1. BaOs4Sb12 [Im-3, #204], r²SCAN geometry: r²SCAN + Boltzmann transport with a constant mean free path (remark: this method missed its lab check; the bands' parts of the mean Hall coefficient nearly cancel, so unequal scattering could change even its sign) nH(295 K) from the magnitude of the mean Hall coefficient 1.04 ×10²² cm⁻³, Hall-effect mobility at 295 K per nm of carrier mean free path 1.77 cm2/V·s
2. RuSiTi [Ima2, #46], r2SCAN-relaxed structure, c < a < b: r²SCAN + Boltzmann transport with a constant mean free path (remark: this method missed its lab check; the bands' parts of the mean Hall coefficient nearly cancel, so unequal scattering could change even its sign; so anisotropic that a polycrystal's value can lie far from the mean) nH(295 K) from the magnitude of the mean Hall coefficient 3.60 ×10²² cm⁻³, Hall-effect mobility at 295 K per nm of carrier mean free path 0.499 cm2/V·s
3. tetragonal PdO [P42/mmc], r2SCAN structure: LAK + Boltzmann transport with a constant mean free path (remark: the same calculation in r2SCAN missed its lab check; it has a gap, or nearly one, in some functional, so may be no metal; the mean Hall coefficient's sign depends on the scattering that is assumed) nH(295 K) from the magnitude of the mean Hall coefficient 1.64 ×10²² cm⁻³, Hall-effect mobility at 295 K per nm of carrier mean free path 0.409 cm2/V·s
4. LaRuSi2 [P2_1/m, #11], r²SCAN geometry, b < a < c setting: LAK + Boltzmann transport with a constant mean free path (remark: the same calculation in r2SCAN missed its lab check) nH(295 K) from the magnitude of the mean Hall coefficient 3.95 ×10²² cm⁻³, Hall-effect mobility at 295 K per nm of carrier mean free path 0.756 cm2/V·s